Computed values

r2SCAN (VASP) run on silicon (Si) (#227), substitutional In solute on the Si site at a coherent (111) twin boundary, net charge -1 e (remark: not checked against measurements) finished: segregation energy (on the site nearest the fault plane, negative if bound) = -0.071 eV
HSE06 on r2SCAN+rVV10 geometries run on wurtzite AlN with Mg on an Al site and O on an N site, paired, at the 180° domain wall on (101̄0), zigzag inversion domain boundary (IDB*), charge state q = 0, defect at fractional coordinates (0.333, 0.667, 0) and (0.333, 0.667, -0.5) of the non-polar parent cell, one defect per 93 Å² of wall, planar wall motion (remark: not checked against measurements) finished: barrier for the wall to step through the defect (easier direction) = 3.025 eV, barrier for the wall to step through the defect (harder direction) = 3.194 eV, highest overall climb for the wall to pass the defect (easier direction) = 3.242 eV, highest overall climb for the wall to pass the defect (harder direction) = 3.679 eV, barrier for the same area of wall without the defect = 3.071 eV
BEEF-vdW on rescaled rev-vdW-DF2 geometries run on stepped Mo(321) with one Mo atom at a depth of 2.3 Å replaced by Ti (remark: the same calculation in rev-vdW-DF2 missed its lab check on pure metals) finished: substitution energy (Ti taken from solid Ti, Mo returned to solid Mo) = -0.91 eV, segregation energy (from the like site 4.0 Å deep, negative if this site is favored) = -0.10 eV
DD-RSH-CAM run on rutile MgF2 (P42/mnm), interstitial O (remark: a lower state may be missing; the host's gap may be too wide; this method missed its lab check) finished: transition level above valence band (+1/0) = 5.02 eV, transition level below conduction band (+1/0) = 9.18 eV, transition level above valence band (0/-1) = 7.92 eV, transition level below conduction band (0/-1) = 6.29 eV
rev-vdW-DF2 run on Ru(0001) with no preadsorbed species, band of the C-N stretch of NH bonded to C and Ru (mixed with the bend of CH bonded to two C and Ru; one mode per cell) at the reacting site after the step aniline → NHPh* + H* (aniline dissociates at a bond to H), A_cell = 1.0 nm² (remark: not checked against measurements; the product may have lower forms) finished: infrared intensity (per cell, field normal to the surface) = 0.8 km/mol
DFT-r2SCAN run on polar Pca2₁ phase of ZrO₂ with 3.12 cat.% Ge and 3.12 cat.% Ti, zero stress, one Zr₃₀GeTiO₆₄ special quasirandom structure (SQS) (remark: not checked against measurements) finished: calculated band gap (counting any defect levels) = 3.47 eV
ωB97X-D3(BJ) run on gaseous S(O)H2, name: dihydridooxosulfur finished: Hirshfeld charge on the S atom = 0.27 e, Hirshfeld charge on the O atom = -0.38 e, Hirshfeld charge on each H atom = 0.06 e
DFT-PBEsol run on P42/nmc-phase HfO₂ whose cation sites are 6.25% Y and whose O sites are 1.56% vacant, the vacancies compensating the dopant, on a (001) polar-phase template at +1% epitaxial strain, in its own energetically favored orientation, one Hf₃₀Y₂O₆₃ quasirandom configuration (remark: not checked against measurements; the tetragonal cell is distorted, and is tetragonal only on average) finished: shortest edge of the pseudocubic cell = 5.083 Å, middle edge of the pseudocubic cell = 5.093 Å, longest edge of the pseudocubic cell = 5.293 Å
PBE0-D3(BJ) on r2SCAN+rVV10 geometries run on amorphous SiOCN containing 11 atomic percent hydrogen (modeled as Si₄₀O₄₀N₁₈C₁₀H₁₄), reaction Si-O + H2O → Si-OH + H-O of one molecule with one Si-O bond, one bond selected for low E_TS, r = 1.65 Å, θ(Si–O–Si) = 134°, nearest neighbors of attacked Si: 2 O and 2 N, of leaving O: 2 Si (remark: the glass is a bond-switching model) finished: calculated gap of the cell at Γ (before the molecule comes) = 6.04 eV, calculated gap of the cell at Γ (with the molecule beside it, before it reacts) = 6.02 eV, calculated gap of the cell at Γ (at the transition state) = 6.20 eV, calculated gap of the cell at Γ (in the product) = 6.14 eV
transition-state theory on r2SCAN+rVV10 run on amorphous Si3N4 with 4.3 NH2 and 4.3 NH per nm², tricarbonyl(trimethylenemethane)ruthenium adsorbed on a full inhibitor layer of acetylacetone (enol) (bound by Hacac + NH2* → C5H7O2* + NH3; 3.4 per nm²), less one molecule per cell,, 1.16 nm² cell (remark: not checked against measurements; one patch of a glass that a learned potential made; the slab has a lower form; with estimated vibrations) finished: Arrhenius activation energy of molecular desorption (250 °C) = 0.55 eV, log10 of the prefactor of molecular desorption in s⁻¹ (250 °C) = 17.6, log10 of the rate constant of molecular desorption in s⁻¹ (150 °C) = 11.0, log10 of the rate constant of molecular desorption in s⁻¹ (250 °C) = 12.3
LAK on r2SCAN geometries run on amorphous In-Ga mixed oxide with a molar In-to-Ga ratio of 1:1, In atom (bonded to 6 O; 3.85 Å from the defect) at an O vacancy holding two H (charge 0; as two H on metals; the missing O was bonded to 1 In and 2 Ga; nearest metals Ga at 1.9 Å, Ga at 2.0 Å, In at 2.2 Å, In at 3.2 Å and Ga at 3.2 Å) (remark: such values missed their lab check, which had only other elements; a learned potential made the glass) finished: quadrupole coupling C_Q of ¹¹⁵In = 124 MHz
PBEsol ΔSCF on HSE06 geometries run on amorphous HfO₂ on an amorphous Al₂O₃ substrate, Al atom (bonded to 5 O at 1.83 to 1.96 Å; 1.6 Å from the defect's centre; 0.1 Å into the amorphous HfO2 from the interface) at an O vacancy (charge +2; 1.7 Å into the amorphous HfO2 from the interface) in a stack (remark: atoms' shifts narrowly missed their lab check; one small model of the interface; includes a wider rearrangement of the stack; the frozen core made Al's shifts 12% off in test molecules; the band offset between the layers probably has the wrong sign) finished: core-level Al 2p binding-energy shift (relative to the mean line inside the amorphous Al2O3 without the defect) = 0.78 eV, initial-state part of the Al 2p shift (relative to the mean line inside the amorphous Al2O3 without the defect) = 1.03 eV, final-state (screening) part of the Al 2p shift (relative to the mean line inside the amorphous Al2O3 without the defect) = -0.25 eV
PBEsol on r2SCAN+rVV10 geometries run on Pca2_1 ZrO₂ (101) slab in vacuum (8 cation layers), polar direction [001], HCl taken up on top and bottom (1 each per 37 Å² cell), faces identified by the polarization of the freshly cut slab (remark: not checked against measurements) finished: energy of the crystal that it was cut from relative to the bulk monoclinic (P21/c) phase = 52.3 meV per cation
ωB97M-V//ωB97X-D3(BJ) run on the gas-phase abstraction MoI4 + SiH3 → MoI3 + SiH3I finished: Eckart tunneling factor at the highest transition state (100 °C) = 1, Eckart tunneling factor at the highest transition state (200 °C) = 1, Eckart tunneling factor at the highest transition state (300 °C) = 1, Eckart tunneling factor at the highest transition state (400 °C) = 1
r2SCAN+rVV10 run on barium-doped HfO₂ in the polar Pca2_1 phase, Ba on 3.12% of cation sites with compensating V_O on 1.56% of O sites, (001) thin film under +1% biaxial strain, one quasirandom Hf₃₁BaO₆₃ supercell finished: density = 10.224 g/cm³, effective polar phonon frequency = 292 cm-1
r2SCAN+rVV10 run on Si₀.₅Ge₀.₅(100)-2×1 with one H per dimer atom, post-replacement of 0.8 H/nm² with Cl, A = 1.23 nm² per surface cell (remark: one random arrangement of the alloy; this method missed its lab check on level shifts) finished: shift of the vacuum level from the unmodified surface (against the potential deep in the slab) = 0.19 eV
RPBE//r2SCAN+rVV10 run on fluorinated wz-ZnO(101̄0), 11.9 F nm⁻², reaction Zn* + 2 F* + 2 pyridine(g) → Zn vacancy + ZnF2(py)2(g) (py = pyridine) at a top Zn atom (originally bonded to 4 F and 1 O), A = 1.34 nm² per surface cell (remark: not checked against measurements; the surface is metastable, as it has a lower form) finished: overall reaction energy per atom removed = 0.14 eV
LAK on r2SCAN geometries run on amorphous In-Zn mixed oxide with a molar In-to-Zn ratio of 2:1, O atom (bonded to 3 In; 3.17 Å from the defect) at interstitial H (charge -1; as H on metal; nearest metals In at 1.9 Å, In at 2.1 Å, In at 3.6 Å, In at 3.7 Å and In at 3.8 Å) (remark: such values missed their lab check; a learned potential made the glass; usually not the lowest form at this charge) finished: quadrupole coupling C_Q of ¹⁷O = 4.75 MHz
DFT-r2SCAN run on ZnO (wurtzite), Mg content 58.3% of cation sites, no applied stress, one SQS realization with cell contents Mg₂₈Zn₂₀O₄₈, uniformly poled (one domain) (remark: the same calculation in r2SCAN+rVV10 missed its lab check) finished: piezoelectric constant d33 = 17.5 pm/V, piezoelectric constant d31 = -7.6 pm/V, piezoelectric constant d15 = -8.8 pm/V, piezoelectric constant d33,f of a clamped film (along c) = 8.73 pm/V
DFT-PBEsol run on lead (Pb) (#225), A-type step on the (111) surface, unreconstructed monolayer-high step modeled by a (223) vicinal slab with 14.1 Å terraces, at the Pb site having 7 neighbors within a radius of 4.18 Å finished: outward displacement from the bulk site (normal to the vicinal surface) = -0.25 Å, mean change in its bond lengths from the bulk = -3.0 %
ωB97X-D3(BJ) run on gaseous AlMe2(OH)⁺, doublet, cation of: hydroxodimethylaluminium finished: shortest Al-C distance (center to ligand) = 1.935 Å, longest Al-C distance (center to ligand) = 2.203 Å, Al-O distance = 1.630 Å, C-Al-C angle = 105 degrees, smallest C-Al-O angle = 106 degrees, largest C-Al-O angle = 149 degrees
DFT-r2SCAN run on amorphous In-Ga-Zn-O (In:Ga:Zn = 1:3:6), O atom (bonded to 1 Ga and 2 Zn; 3.85 Å from the defect) at interstitial H (charge -1; as a hydroxyl; nearest metals Zn at 2.5 Å, Zn at 2.5 Å, Zn at 2.6 Å, Zn at 2.8 Å and Zn at 3.0 Å) (remark: not checked against measurements; a learned potential made the glass; it may ionize in a larger cell; metals trap two of the electrons, and in HSE06 such forms are almost never as stable as charge +1; without the cell's charged background, about 0.2 eV higher per unit of positive charge; with the core hole its sign may differ) finished: initial-state O 1s binding-energy shift (relative to its element's mean in the defect-free film) = -0.63 eV, initial-state O 1s binding-energy shift (relative to the same atom without the defect) = -0.55 eV
DD-r2SCAN run on monoclinic gallium oxide, C replacing O, O site in a shell of 3 Ga, mean radius 1.91 Å, charge states +2 and +1 with net moments of 0 μB and 1 μB respectively, the +1 state being metastable (remark: one charge is never the lowest (negative U); such values missed their lab check) finished: vertical emission energy if radiative (electron capture at charge +2) = 0.74 eV, vertical photoionization energy (electron release from charge +1) = 3.58 eV
transition-state theory on optB88-vdW//r2SCAN+rVV10 run on amorphous HfO2 with 6.7 OH per nm², tricarbonyl(trimethylenemethane)ruthenium adsorbed on a full inhibitor layer of 3-hexyne (bound by hexyne + H* → C6H11*; 2.5 per nm²), 1.19 nm² cell (remark: not checked against measurements; one patch of a glass that a learned potential made; with estimated vibrations) finished: Arrhenius activation energy of molecular desorption (250 °C) = 0.68 eV, log10 of the rate constant of molecular desorption in s⁻¹ (150 °C) = 9.5, log10 of the rate constant of molecular desorption in s⁻¹ (250 °C) = 11.1, log10 of the rate constant of molecular desorption in s⁻¹ (350 °C) = 12.1
optB88-vdW//r2SCAN+rVV10 run on W (110), bare, reaction HfCp(NMe2)3 → Hf(C5H5)(NMe2)2* + NMe2* (HfCp(NMe2)3 = (cyclopentadienyl)tris(dimethylamido)hafnium) at a full inhibitor layer of benzotriazole (bound by benzotriazole → C6H5N3*; 2.0 per nm²), slab cell with a surface area of 1.48 nm² (remark: not checked against measurements) finished: reaction energy (from the separated reactants to the adsorbed products) = 0.45 eV
DFT-r2SCAN run on bixbyite In2O3 (Ia-3), interstitial H next to interstitial O, charge +1, C1 symmetry, local vibrational mode: the highest of 4, mainly a stretch of O-H (remark: rough, as the stretch pulls hard on its neighbours) finished: harmonic wavenumber = 2618 cm-1, harmonic wavenumber (80-site cell, one k-point) = 2636 cm-1, harmonic wavenumber (D in place of the defect's H) = 1919 cm-1, harmonic wavenumber (¹⁸O in place of ¹⁶O at an O 1.02 Å from the defect's H) = 2607 cm-1
RPBE//rev-vdW-DF2 run on BBB/Al₃Ti(110) (Al-terminated) (remark: the same calculation in rev-vdW-DF2 missed its lab check; the surface itself rearranges) finished: formation energy (against BH3(g) and H2(g)) = -1.23 eV
r2SCAN+rVV10 run on wurtzite GaN alloyed with Zn and Zr at 8.33% and 8.33% of the cation sites, respectively, (0001) thin film under -2% biaxial strain, one quasirandom Ga₄₀Zn₄Zr₄N₄₈ supercell finished: effective coordination number of Ga = 4.0, mean bond length of Ga = 1.930 Å, effective coordination number of Zn = 4.0, mean bond length of Zn = 2.010 Å, effective coordination number of Zr = 4.0, mean bond length of Zr = 2.044 Å
scalar-relativistic LDA run on an isolated pair of neutral Na and S atoms, lowest electronic state found, relative to the separate atoms (remark: not checked against measurements) finished: interaction energy (0.9 Å apart) = 61.03 eV, interaction energy (1 Å apart) = 39.82 eV, interaction energy (1.1 Å apart) = 26.81 eV, interaction energy (1.2 Å apart) = 18.39 eV, interaction energy (1.3 Å apart) = 12.58 eV, interaction energy (1.4 Å apart) = 8.300 eV
HSE06 on r2SCAN+rVV10 geometries run on a vacancy of O at the 180° domain wall on (100) in tetragonal PbTiO3, with a and b clamped to SrTiO3, charge +2, defect at (0.5, 0, 0.5) of the non-polar parent's cell, one defect per 65 Å² of wall (remark: not checked against measurements; uncorrected for its images' field, which can attract the wall) finished: binding energy to the wall (positive if they attract) = 0.237 eV, size of its energy difference between the two domains = 0.002 eV
LAK with a full core hole on r2SCAN geometries run on amorphous In-Ga-Zn-O (In:Ga:Zn = 10:1:1), O atom (neighbours In at 2.16 Å (which has 5 O), In at 2.18 Å (5 O), In at 2.29 Å (6 O), In at 2.32 Å (7 O)), pristine structure from quench run 2, 1 eV line broadening, absolute energy scale set by the measured peak of ZnO (remark: such values missed their lab check; a learned potential made the glass) finished: onset of the O K-edge absorption (where the cross-section reaches 0.25 Mb) = 531.66 eV, centroid of the O K-edge absorption (over 528 to 548 eV) = 537.77 eV, peak energy of the O K-edge absorption (1st of 2 peaks) = 533.5 eV, peak energy of the O K-edge absorption (2nd of 2 peaks) = 537.0 eV
r2SCAN+rVV10//rev-vdW-DF2 run on CH₂C(O)O(ads) → CH₂(ads) + CO₂(ads) on Ni(111) (remark: not checked against measurements) finished: reaction energy (each species adsorbed separately) = 0.60 eV